Calculated properties

Task: estimate the r2SCAN meta-GGA result for MgSiO3 post-perovskite in Cmcm (+2% [010] uniaxial strain, lateral dimensions fixed).
Answer: energy relative to the unstrained cell 4.009 meV/atom and uniaxial stress, positive in tension 8.484 GPa

Task: estimate the DFT (PBEsol) result for MgCdZn2S4 in Cm ((001) in-plane biaxial strain of +0.8%).
Answer: energy relative to the unstrained cell 0.720 meV/atom and mean in-plane stress, positive in tension 0.674 GPa

Q: What does DFT (PBEsol) give for hexagonal CrSi2 ((0001) in-plane biaxial strain of -2%)?
A: The energy relative to the unstrained cell is 14.14 meV/atom and the mean in-plane stress, positive in tension is -10.10 GPa.

Task: estimate the MACE-MPA-0 (machine-learned potential) result for 15R-ZnS in R3m (+3.6% uniaxial strain along [11-20], other dimensions held).
Answer: energy relative to the unstrained cell 8.833 meV/atom and uniaxial stress, positive in tension 3.765 GPa

Q: What does PET-OMat-S (machine-learned potential) give for TaTe4 in P4/mcc (+2.25% shear strain between [110] and [001])?
A: The energy relative to the unstrained cell is 0.476 meV/atom and the shear stress is 0.212 GPa.

Task: estimate the AM05 result for trirutile MgBi2O6 ((001) in-plane biaxial strain of -0.5%).
Answer: energy relative to the unstrained cell 0.522 meV/atom and mean in-plane stress, positive in tension -1.036 GPa

Q: What does DFT-LDA give for tetradymite (Bi2Te2S) (-1% strain applied along the [11-20] axis)?
A: The energy relative to the unstrained cell is 0.564 meV/atom and the uniaxial stress, positive in tension is -0.612 GPa.

Q: What does r2SCAN+D3(BJ)-ATM give for tetragonal Cu2CdGeSe4 (+1.6% [100] uniaxial strain, lateral dimensions fixed)?
A: The energy relative to the unstrained cell is 1.606 meV/atom and the uniaxial stress, positive in tension is 1.395 GPa.

Q: What does WC give for CaF2 in Fm-3m (-1.5% strain applied along the [110] axis)?
A: The energy relative to the unstrained cell is 1.276 meV/atom and the uniaxial stress, positive in tension is -1.498 GPa.

Q: What does MS-PBEl give for CdGaSbSe in R3m (-3% biaxial strain in the (0001) plane, other dimensions held)?
A: The energy relative to the unstrained cell is 19.15 meV/atom and the mean in-plane stress, positive in tension is -3.662 GPa.

Task: estimate the PET-OMat-S (machine-learned potential) result for InAl3P2Sb2 in R3m (+1.5% biaxial strain in the (0001) plane, other dimensions held).
Answer: energy relative to the unstrained cell 4.965 meV/atom and mean in-plane stress, positive in tension 1.923 GPa

Q: What does DFT (PBEsol) give for Mg3ZnO4 in P-6m2 (+1% uniaxial strain along [11-20])?
A: The energy relative to the unstrained cell is 0.294 meV/atom and the uniaxial stress, positive in tension is 0.914 GPa.

Task: estimate the PET-OMAD-S (machine-learned potential) result for w-AlN (-2% strain applied along the [0001] axis).
Answer: energy relative to the unstrained cell 4.121 meV/atom and uniaxial stress, positive in tension -5.925 GPa

Task: estimate the r2SCAN meta-GGA result for Cu2CdSiSe4 in Pmn21 (+2% uniaxial strain along [010]).
Answer: energy relative to the unstrained cell 1.871 meV/atom and uniaxial stress, positive in tension 1.343 GPa

Q: What does PET-MAD-S 1.6 (machine-learned potential) give for GePb2Si2C4Sn in P1 (+1% [001] uniaxial strain, lateral dimensions fixed)?
A: The energy relative to the unstrained cell is 1.167 meV/atom and the uniaxial stress, positive in tension is 2.264 GPa.

Q: What does r2SCAN+D3(BJ) give for α-quartz SiO2 (under +2.25% shear between [1-100] and [0001])?
A: The energy relative to the unstrained cell is 1.218 meV/atom and the shear stress is 1.399 GPa.

Task: estimate the r2SCAN+SOC result for LiScAlBiO6 in R3 (-1.5% strain applied along the [1-100] axis).
Answer: energy relative to the unstrained cell 1.520 meV/atom and uniaxial stress, positive in tension -2.978 GPa

Task: estimate the r2SCAN meta-GGA result for Rb2HfBr4I2 in C2/m (+2.4% [010] uniaxial strain, lateral dimensions fixed).
Answer: energy relative to the unstrained cell 1.228 meV/atom and uniaxial stress, positive in tension 0.403 GPa

Q: What does GFN1-xTB (tight binding) give for In2GaAlP4 in Cm (-3.6% biaxial strain in the (100) plane)?
A: The energy relative to the unstrained cell is 28.05 meV/atom and the mean in-plane stress, positive in tension is -5.458 GPa.

Q: What does r2SCAN+D3(BJ) give for Au4Si in I-42m (-4.5% uniaxial strain along [110]) (remark: doubtful)?
A: The energy relative to the unstrained cell is 5.860 meV/atom.

Q: What does MACE-MPA-0 (machine-learned potential) give for SnC in P3m1 (biaxially strained by +2.4% in the (0001) plane, cell otherwise fixed)?
A: The energy relative to the unstrained cell is 14.93 meV/atom and the mean in-plane stress, positive in tension is 5.501 GPa.

Task: estimate the DFT (PBEsol) result for LaIrH6 in R-3m ((11-20) in-plane biaxial strain of +1.2%).
Answer: energy relative to the unstrained cell 1.238 meV/atom and mean in-plane stress, positive in tension 1.814 GPa

Q: What does r2SCAN meta-GGA give for In4Al2PSb5 in P3m1 (+1.5% biaxial strain in the (0001) plane)?
A: The energy relative to the unstrained cell is 4.612 meV/atom and the mean in-plane stress, positive in tension is 1.515 GPa.

Task: estimate the r2SCAN+D3(BJ) result for In2TeS4 in C2/m (-1.5% biaxial strain in the (001) plane).
Answer: energy relative to the unstrained cell 1.807 meV/atom and mean in-plane stress, positive in tension -0.754 GPa